optB88-vdW gives Ca$_5$Mg$_4$Y [P4/mmm, no. 123] an average DOS within approximately ±0.2 eV of the Fermi level of 1.171 states/eV per atom.
DFT-PBEsol predicts that ScAuAg [I4mm] has an average DOS within approximately ±0.2 eV of the Fermi level of 0.366 states/eV per atom, an average Fermi velocity of 5.462 10⁵ m/s, a G$_{VRH}$ of 48.00 GPa, a Young's modulus (Voigt–Reuss–Hill average) of 127.2 GPa, a C$_{11}$ of 147.5 GPa and a C$_{12}$ of 118.5 GPa.
HSEsol gives a (1 1 0)-oriented Ni$_5$CuAl$_4$ surface [P4/mmm, no. 123] (8.1 Å film) (remark: doubtful) an average DOS within approximately ±0.2 eV of the Fermi level of 0.344 states/eV per atom.
DFT-HSE06 gives MgRhIn$_2$ [Cmcm, no. 63] an average DOS within approximately ±0.2 eV of the Fermi level of 0.291 states/eV per atom.
DFT-HSE06 gives a (1 1 0)-oriented Sc$_5$Co$_4$Ga surface [P4/mmm, no. 123] (6.6 Å film) an average DOS within approximately ±0.2 eV of the Fermi level of 0.376 states/eV per atom, a spin polarization ratio near the Fermi energy of -8.51 % and a highest spin magnetic moment among all atomic sites of 1.750 μB.
DFT-r2SCAN predicts that the (101) surface of ScMo2Al4 [I4/mmm] (16.5 Å film) has an average DOS within approximately ±0.2 eV of the Fermi level of 0.446 states/eV per atom.
DFT-HSE06 gives a (1 1 0)-oriented CoPtNi$_3$Al$_3$ surface [P4mm, no. 99] (4.0 Å film) an average DOS within approximately ±0.2 eV of the Fermi level of 0.333 states/eV per atom.
TM gives a slab model of the (100) surface of MoCo$_2$Pt (about 7 Å thick, with Rh for the outermost Co) an average DOS within approximately ±0.2 eV of the Fermi level of 1.043 states/eV per atom, a spin polarization ratio near the Fermi energy of -16.92 % and a highest spin magnetic moment among all atomic sites of 1.312 μB.
DFT-PBEsol predicts that the (001) surface of NaMoF6 [Fm-3m] (8.4 Å film) has an average DOS within approximately ±0.2 eV of the Fermi level of 0.923 states/eV per atom, a spin polarization ratio near the Fermi energy of 99.95 % and a highest spin magnetic moment among all atomic sites of 0.568 μB.
BEEF-vdW gives the (110) surface of LaY3In2 [Pmc21] (4.7 Å film) an average DOS within approximately ±0.2 eV of the Fermi level of 1.305 states/eV per atom.
DFT-r2SCAN gives a (0 0 1)-oriented LiFePb$_2$O$_6$ surface [C2/c, no. 15] (8.5 Å film) (remark: not the ground state) an average DOS within approximately ±0.2 eV of the Fermi level of 0.147 states/eV per atom, a spin polarization ratio near the Fermi energy of 99.96 % and a highest spin magnetic moment among all atomic sites of 3.119 μB.
DFT-HSE06 predicts that a (0 0 1)-oriented MnAu$_2$Ag$_6$ surface [C2/m, no. 12] (12.1 Å film) has an average DOS within approximately ±0.2 eV of the Fermi level of 0.238 states/eV per atom, a spin polarization ratio near the Fermi energy of -4.64 % and a highest spin magnetic moment among all atomic sites of 4.588 μB.
DFT-PBEsol predicts that the (100) surface of BaAu [Pnma] (8.3 Å film) has an average DOS within approximately ±0.2 eV of the Fermi level of 0.779 states/eV per atom.
DFT-PBEsol gives a (11-20)-oriented BaAu$_6$Ge surface [R-3m, no. 166] (10.2 Å film) an average DOS within approximately ±0.2 eV of the Fermi level of 0.304 states/eV per atom.
TM predicts that a sheet of TaSe2 [Cmce] (2 layers) has an average DOS within approximately ±0.2 eV of the Fermi level of 0.828 states/eV per atom.
DFT-PBEsol gives a (11-20)-oriented MnFe$_2$Ni surface [R-3m, no. 166] (7.3 Å film) (remark: doubtful) an average DOS within approximately ±0.2 eV of the Fermi level of 1.261 states/eV per atom, a spin polarization ratio near the Fermi energy of -16.38 % and a highest spin magnetic moment among all atomic sites of 3.348 μB.